{"formula": "tetragonal V2MnFe intermetallic", "sg": "P4/mmm", "xc": "r²SCAN", "reflectivity for light of wavelength 450 nm [%]": 51, "reflectivity for light of wavelength 550 nm [%]": 48, "reflectivity for light of wavelength 633 nm [%]": 48, "reflectivity for light of wavelength 650 nm [%]": 48}
{"formula": "Sc3CuAl3Sn2", "sg": "P-62m", "xc": "r²SCAN", "bare plasma frequency ω_pl [eV]": 3.69, "rms band velocity at the Fermi level [×10⁵ m/s]": 4.67, "ρ_0λ product [×10⁻¹⁶ Ω m²]": 17.6, "ω_p,min [eV]": 3.26, "max. plasma freq. [eV]": 3.88, "resistivity × MFP along the best axis [×10⁻¹⁶ Ω m²]": 16.1}
{"formula": "trigonal Sr6NiPd intermetallic", "sg": "P-31c", "xc": "r²SCAN", "shear elastic modulus [GPa]": 10.5, "modulus of elasticity in tension [GPa]": 26.5, "ν": 0.26, "ρ_calc [g/cm^3]": 3.39, "bulk modulus of elasticity [GPa]": 18.1, "Ranganathan–Ostoja-Starzewski anisotropy index": 0.13}
{"formula": "monoclinic gold tantalum sulfide (AuTa2S6)", "sg": "C2/m", "xc": "r2SCAN+rVV10", "λ at the reflectance dip [nm]": 700, "reflectance R(λ_dip) [%]": 25}
{"formula": "trigonal sodium lithium rhodium hydride (Na2LiRhH6)", "sg": "P-3m1", "xc": "r2SCAN with spin–orbit coupling", "spin splitting of the valence band [meV]": 0.00, "linear spin-splitting coefficient for holes [eV Å]": 0.00, "spin splitting of the conduction band [meV]": 0.00, "spin-splitting parameter α of the conduction band [eV Å]": 0.00}
{"formula": "cubic rubidium potassium tungsten fluoride (Rb2KWF6)", "sg": "Fm-3m", "xc": "r2SCAN+U", "electron DOS mass m_de [m_0]": 0.33, "electron effective density of states (Nc) at 300 K [cm^-3]": 4.7e+18, "ΔE to next CB (same spin) [eV]": 2.51, "exchange splitting between the conduction band minima of the two spin channels [eV]": 0.27, "effective hole mass [m_0]": 20, "density of states effective mass of holes [m_0]": 24}
{"formula": "tetragonal zirconium nickel boride (ZrNi2B2)", "sg": "I4/mmm", "xc": "r²SCAN", "d_NN(B–B) [angstrom]": 1.79, "nearest-neighbour Ni–B distance [angstrom]": 2.15, "nearest-neighbour Zr–B distance [angstrom]": 2.59}
{"formula": "monoclinic C9H7BrCl3N3", "sg": "P21", "xc": "r2SCAN with spin–orbit coupling", "spin splitting of the valence band [meV]": 0.00, "spin splitting of the conduction band [meV]": 0.00}
{"formula": "TiNi", "sg": "P31m", "xc": "r²SCAN", "Ti 3d projected DOS at the Fermi level (states/eV per Ti atom)": 0.86, "Ni 3d projected DOS at the Fermi level (states/eV per Ni atom)": 0.36}
{"formula": "LaBTeO5", "sg": "Pbca", "xc": "r²SCAN", "E_g (r2SCAN, no SOC) [eV]": 4.37}
{"formula": "monoclinic rubidium potassium plutonium fluoride (Rb2KPuF6)", "sg": "C2/m", "xc": "r2SCAN+U", "volume per atom [Å^3/atom]": 21.0}
{"formula": "hexagonal ordered K0.5Na0.5S", "sg": "P-62m", "xc": "r2SCAN+rVV10", "volume per atom [Å^3/atom]": 26.1}
{"formula": "orthorhombic ScHf3Co2 intermetallic", "sg": "Pmc21", "xc": "r²SCAN", "imaginary part of the dielectric constant due to interband transitions at 0.5 eV": 51, "imaginary part of the dielectric constant due to interband transitions at 0.75 eV": 27, "imaginary part of the dielectric constant due to interband transitions at 1 eV": 21, "imaginary part of the dielectric constant due to interband transitions at 1.25 eV": 21, "imaginary part of the dielectric constant due to interband transitions at 1.5 eV": 23, "imaginary part of the dielectric constant due to interband transitions at 2 eV": 22}
{"formula": "ZrCu4Al", "sg": "P6/mmm", "xc": "r²SCAN", "imaginary part of the dielectric constant due to interband transitions at 0.5 eV": 78, "imaginary part of the dielectric constant due to interband transitions at 0.75 eV": 33, "imaginary part of the dielectric constant due to interband transitions at 1 eV": 30, "imaginary part of the dielectric constant due to interband transitions at 1.25 eV": 36, "imaginary part of the dielectric constant due to interband transitions at 1.5 eV": 21, "imaginary part of the dielectric constant due to interband transitions at 2 eV": 10}
{"formula": "monoclinic C12H8MoN2O4Zn", "sg": "P21/m", "xc": "r2SCAN+rVV10", "remark": "elastically unstable", "second-order elastic constant C44 [GPa]": 4.0, "second-order elastic constant C55 [GPa]": 18.2, "second-order elastic constant C66 [GPa]": 2.0, "second-order elastic constant C15 [GPa]": -3.6, "second-order elastic constant C25 [GPa]": -0.2, "second-order elastic constant C35 [GPa]": 7.3}
{"formula": "Co4SnS8", "sg": "F-43m", "xc": "r²SCAN", "energy separation ΔE to the next valence band [eV]": 0.00}
{"formula": "tetragonal Ba2PdAu3Zn4 intermetallic", "sg": "P-4m2", "xc": "r²SCAN", "5p orbital population per Ba atom (occupied states)": 6.0, "centroid of the occupied Ba 5p PDOS (E_F = 0) [eV]": -13.76, "4d orbital population per Pd atom (occupied states)": 9.7, "centroid of the occupied Pd 4d PDOS (E_F = 0) [eV]": -2.71, "5d orbital population per Au atom (occupied states)": 9.8, "centroid of the occupied Au 5d PDOS (E_F = 0) [eV]": -4.85}
{"formula": "YFe8Al4", "sg": "I4/mmm", "xc": "r²SCAN", "reflectivity for light of wavelength 450 nm [%]": 52, "reflectivity for light of wavelength 550 nm [%]": 59, "reflectivity for light of wavelength 633 nm [%]": 64, "reflectivity for light of wavelength 650 nm [%]": 65}
{"formula": "monoclinic titanium niobium oxide (TiNbO4)", "sg": "C2/m", "xc": "r2SCAN+U shifted to the HSE06 gap", "refractive index at 589 nm at 35° to the c axis": 2.24, "n (λ = 589 nm, E at 9° to b)": 2.41, "589 nm refractive index along an indicatrix axis inclined at 51° to a": 2.98}
{"formula": "monoclinic Au8Ga2Sn intermetallic", "sg": "C2/m", "xc": "r²SCAN", "bare intraband plasma frequency ħω_p [eV]": 5.96, "smallest principal value of unscreened ħω_p [eV]": 5.67, "LSPR quality factor −ε′/ε″ (λ = 633 nm)": 0.93, "solar absorptance α_s (opaque) [%]": 25, "T_lum (film thickness 10 nm) [%]": 24, "spectral extent of optical hyperbolicity [eV]": 0.00}
{"formula": "monoclinic La4Ir2Pd intermetallic", "sg": "C2/m", "xc": "r²SCAN", "second-order elastic constant C46 [GPa]": -0.5}
{"formula": "rock-salt SbY", "xc": "r2SCAN+rVV10", "remark": "metallic, and in good metals electrons carry most of the heat", "electronic thermal conductivity at 300 K from the Wiedemann–Franz law (r2SCAN) [W m⁻¹ K⁻¹]": 30, "bulk/shear modulus ratio": 1.60, "longitudinal elastic wave velocity (v_l) [km/s]": 4.52, "transverse elastic wave velocity v_t [km/s]": 2.64, "average acoustic velocity [km/s]": 2.93, "Debye temperature (Θ_D) [K]": 282, "minimum lattice thermal conductivity κ_min [W m⁻¹ K⁻¹]": 0.57}
{"formula": "trigonal GdGeO6Sb", "sg": "P312", "xc": "r2SCAN shifted to the HSE06 gap", "n(0)": 1.88, "electronic contribution to the dielectric constant": 3.53, "real refractive index (589 nm)": 1.90, "long-wavelength birefringence": 0.033, "birefringence at 589 nm": 0.034, "Abbe number V_d": 50}
{"formula": "tetragonal Cu3Ga intermetallic", "sg": "I4/mmm", "xc": "r²SCAN", "second-order elastic constant C11 [GPa]": 171, "second-order elastic constant C12 [GPa]": 133, "second-order elastic constant C13 [GPa]": 142, "second-order elastic constant C33 [GPa]": 165, "second-order elastic constant C44 [GPa]": 79.3, "second-order elastic constant C66 [GPa]": 82.3}